{"compound": "Co3Cu", "space_group": "P-6m2, hexagonal", "system": "(0001) in-plane biaxial strain of -1.6%", "method": "GGA-PBEsol", "magnetization M [μ_B/atom]": 1.16}